First-principles data

| Compound | Space group | Case | Theory | Remark | Result |
|---|---|---|---|---|---|
| YRhInGa4 | P4/mmm | neutral In-on-Rh antisite, 28-atom cell, from the pure elements | r²SCAN+SOC | - | formation energy E_f 3.56 eV |
| TiAl3 | I4/mmm | - | optB86b-vdW | - | density of states within about 0.4 eV of the Fermi energy 0.388 states/eV per atom |
| Ga2Al3P3Sb2 | Cm | Zn substituting for Ga (site 1 of 2), 1 in 6 | DFT (LDA) | doubtful: it includes the strain energy of another functional's geometry | substitution energy 0.64 eV |
| ordered Zr0.75Ti0.25N | C2/m, monoclinic | oxygen at the nitrogen position (O_N) (next to 2 Ti and 4 Zr), with 12.5% oxygen | DFT-r2SCAN | - | density of states within about 0.4 eV of the Fermi energy 0.356 states/eV per atom |
| D019 Ti3Sn | P63/mmc, hexagonal | cadmium at the tin position (Cd_Sn), 1/6 substitution | PET-OMAD-S (machine-learned potential) | - | substitution energy 1.39 eV |
| ordered ScSe0.8S0.2 | I4/m, tetragonal | - | DFT-r2SCAN | - | unit-cell parameter a 8.588 Å; c-axis length 5.400 Å |
| CsHg2GaTe4 (cesium mercury gallium telluride) | I222, orthorhombic | (001) surface, 9.4 Å slab | PET-OMat-S (machine-learned potential) | - | surface energy per unit area 0.06 J/m^2 |
| TiNi3Zn2 intermetallic | P-3m1, trigonal | (10-10) surface, 7.1 Å slab | MACE-MPA-0 (machine-learned potential) | - | surface energy per unit area 1.78 J/m^2 |